First-principles data

Q: What does ωB97X-D3(BJ) give for the gas-phase silylation NbH3Cp2 + Si2H6 → NbH2(SiH3)Cp2 + SiH4?
A: The molar reaction entropy Δ_rS at T = 298 K and p = 1 bar is -27.4 J/(mol K) and the ZPE correction to ΔH_rxn is 2.8 kJ/mol.

Task: estimate the r2SCAN result for an O atom (bonded to 2 Ga and 1 Zn; 3.20 Å from the defect) at interstitial H (charge -1; as a hydroxyl; nearest metals Ga at 2.3 Å, Ga at 2.6 Å, Zn at 2.6 Å, Ga at 2.7 Å and In at 2.9 Å) in amorphous mixed oxide of indium, gallium and zinc in the atomic proportions 3:2:1 (remark: such values missed their lab check; a learned potential made the glass; it may ionize in a larger cell; metals trap two of the electrons, and in HSE06 such forms are almost never as stable as charge +1).
Answer: ¹⁷O quadrupolar coupling constant C_Q 4.96 MHz and EFG asymmetry parameter η 0.21

Task: estimate the HSE06//r2SCAN+rVV10 result for the reaction O(surface) + 1/2 S2(g) → S(surface) + 1/2 O2(g) on initially bare α-Al2O3(0001), after replacing 7.3 O per nm² by S (1.37 nm² cell) (remark: not checked against measurements; a rebuilt layer, which a real surface needn't reach).
Answer: average ΔE of reaction over the coverage range from zero to the present coverage 2.23 eV

Task: estimate the PBEsol on HSE06 geometries result for Ca on Hf's site next to interstitial Li in monoclinic HfO2 (P21/c) (charge 0, spin 1/2, about C1 symmetry, nucleus: Hf with 7 O at 2.05 to 2.20 Å, 3.52 Å from the atom with the most spin) (remark: this charge is never the stable one).
Answer: spin-up minus spin-down electron count in the atom's Voronoi cell -0.003 electrons

Q: What does LAK on r2SCAN geometries give for an O atom (bonded to 2 Ga and 1 Zn; to 2 Ga and 2 Zn without the defect; 2.58 Å from the defect) at an O vacancy (charge +2; the missing O was bonded to 1 Ga and 2 Zn; nearest metals Zn at 1.8 Å, Zn at 1.8 Å, Ga at 2.9 Å, Zn at 3.1 Å and Zn at 3.5 Å) in a-GaZnO (Ga:Zn = 1:5) (remark: such values missed their lab check; a learned potential made the glass; the sign means little, as η is near 1)?
A: The ¹⁷O quadrupolar coupling constant C_Q is -4.22 MHz.

Task: estimate the PBEsol result for the solute element Co at the (0001)-oriented free surface of hexagonal elemental ruthenium (Ru) (P6₃/mmc) (unreconstructed, with the A step (close-packed, with a square microfacet), on the vicinal (01-19) surface with terraces 10.5 Å wide on average, between A and B steps in turn, one Co per 8.1 Å of step, with Co in place of a top-layer Ru atom in the terrace's middle) (remark: converged only to about 0.04 eV).
Answer: WF shift vs. the pristine surface 0.00 eV

Task: estimate the r2SCAN+rVV10 result for the band of the rock of CH3 bonded to C (mixed with the wag of CH2 bonded to C and Zn; C-C stretch of CH3 bonded to C; the lower in wavenumber of 2 such; one mode per cell) at the reacting site after the step O-SiMe3* + ZnEt2 → O-ZnEt* + SiMe3Et (earlier: SiMe3(NMe2) binds at O-H and loses NMe2 as HNMe2) on hydroxylated (101) face of α-cristobalite SiO₂ with 4.9 OH nm⁻² present as single silanols (1.6 nm² cell) (remark: not checked against measurements; the product may have lower forms).
Answer: per-cell infrared absorption intensity for light polarized normal to the surface 2.7 km/mol

Q: What does HSE06 ΔSCF give for an O atom (bonded to 3 Al at 1.77 to 1.83 Å; 4.0 Å from the defect's centre; 3.0 Å into the amorphous Al2O3 from the interface) at an O vacancy (charge +2; 2.6 Å into the amorphous Al2O3 from the interface) in a stack of amorphous Al2O3 on β-Ga2O3(-201) (remark: atoms' shifts narrowly missed their lab check; one small model of the interface; the glass has partly ordered; includes a wider rearrangement of the stack; includes this model's interface dipole)?
A: The ΔE_B(O 1s) relative to the mean line in defect-free β-Ga₂O₃ is 1.56 eV.

Q: What does RPBE on rescaled r2SCAN geometries give for a freestanding 0.66-nm-thick (101)-oriented thin film of tetragonal diplatinum silicide (Pt₂Si) (I4/mmm) (6 atomic layers, both faces Pt-terminated and cut 0.82 Å above the next Si layer) (remark: not checked against measurements)?
A: The per-atom excess energy E_exc vs. bulk (0 K) is 0.306 eV per atom and the excess energy per unit nominal surface area at 0 K is 1.02 J/m^2.

Task: estimate the G0W0@ωB97X-D3(BJ)//ωB97X-D3(BJ) result for gaseous GeCl3(dmp) (name: trichloro(3-dimethylaminopropyl)germane) (remark: not checked against measurements).
Answer: binding energy of occupied level 18 counted down from the HOMO, degenerate levels counted once 21.0 eV, binding energy of occupied level 19 counted down from the HOMO, degenerate levels counted once 23.0 eV, binding energy of occupied level 20 counted down from the HOMO, degenerate levels counted once 24.4 eV, binding energy of occupied level 21 counted down from the HOMO, degenerate levels counted once 25.3 eV, binding energy of occupied level 22 counted down from the HOMO, degenerate levels counted once 25.7 eV and binding energy of occupied level 23 counted down from the HOMO, degenerate levels counted once 29.0 eV

Task: estimate the r2SCAN result for InAlP₂ (P-4m2) doped with zinc to 3.4×10²⁰ cm⁻³ (3.12% of the indium sites) (ordered alloy, periodic array of neutral dopants, at the undoped r2SCAN lattice, no spin-orbit coupling) (remark: not checked against measurements).
Answer: dopant scattering strength for holes 0.17 eV from the band edge at scattering vector 0.48 Å⁻¹, as rms matrix element times cell volume 120 eV Å³

Q: What does PW6B95-D3(BJ)//ωB97X-D3(BJ) (ωB97X-V for some structures) give for the product complex of the gas-phase ligand exchange MoH2Cl3 + AlH3 → MoH3Cl2 + AlH2Cl (doublet) (remark: not checked against measurements)?
A: The H(298 K) − ΣH(free reactants, 298 K) is -195.5 kJ/mol.

Task: estimate the r2SCAN+rVV10 result for Br-covered Rh(100) at a coverage of 13.9 Br atoms/nm², starting from the clean surface (1.15 nm² cell) (remark: a rebuilt layer, which a real surface needn't reach; its electronic state is in doubt; this method missed its lab check on level shifts).
Answer: electronic work function 5.52 eV and shift in work function (ΔΦ) caused by the surface modification 0.32 eV

Task: estimate the binary-encounter-Bethe (BEB) theory on G0W0 levels//ωB97X-D3(BJ) result for gaseous GaF3(NCMe) (name: (acetonitrile)trifluorogallium) (remark: this method missed its lab check).
Answer: peak value of the total electron ionisation cross-section Q_ion 12.2 Å²

Q: What does PBEsol give for Pca2₁ ZrO₂ with 3.12% V on cation sites and 1.56% N on anion sites (stress-free, one quasi-random Zr31VO63N cell, uniform polarization reversal with oxygen crossing the cation planes, through Pbcm) (remark: not checked against measurements)?
A: The ferroelectric switching barrier is 129.4 meV per formula unit, the energy of the polarization-reversed state with respect to the starting state, for a fixed dopant arrangement is 0.1 meV per formula unit and the half of the polarisation reversal 2P_s along the c-axis is 68.8 μC/cm².

Q: What does r2SCAN+rVV10//rev-vdW-DF2 give for the reaction Ni(CH2CHCH)* → Ni* + CH2CHCH* on Ni/Si-terminated NiSi(010) (axes b < a < c) (remark: the same calculation in rev-vdW-DF2 missed its lab check)?
A: The barrier height from the adsorbed reactant to the transition state is 0.91 eV.